Calculated properties

At the DFT (r2SCAN) level, monoclinic GeSnSSe (space group Cm) (remark: doubtful: it relaxed to a cell whose proportions differ from the given one's by over 8%) shows a calculated minimum direct band gap of 1.266 eV.
According to vdW-DF3-opt2, Sc4Ga3Si5 (space group Cm) has a formation energy of -0.49 eV atom⁻¹.
At the HSE12s level, hexagonal In<sub>2</sub>Ni<sub>2</sub>Te (space group P-6m2) shows a net magnetic moment μ of 0.23 μ_B/atom.
At the PET-OMAD-S (machine-learned potential) level, W2Nb2Si3Ge (space group Pm) shows a VRH shear modulus G of 51.59 GPa, a Hill Young's modulus E<sub>H</sub> of 141.1 GPa, a ν (Hill average) of 0.367, a polycrystalline longitudinal elastic wave velocity v<sub>l</sub> of 5.093 km s⁻¹, a v<sub>t</sub> (polycrystal) of 2.331 km s⁻¹ and a θ<sub>D</sub>^el of 313.5 K.
According to DFT (PBEsol), orthorhombic TiS<sub>2</sub> (space group Pca2<sub>1</sub>) (in the HfS<sub>2</sub> lattice) (remark: without LO-TO splitting) has a highest Γ-point phonon frequency of 352 cm^-1.
According to rVV10, CuAgSe4O10 (space group P-1) has a V/N of 14.9 Å^3/atom.
At the PET-OMAD-S (machine-learned potential) level, monoclinic NaLiZrSe<sub>3</sub> (space group C2/m) shows a formation energy of -1.32 eV atom⁻¹.
At the hybrid DFT (HSE06) level, rhombohedral BaSiF<sub>6</sub> (space group R-3m) (uniaxially strained by +1% along [0001]) shows an avg. transverse strain ε<sub>T</sub> of -0.221 %.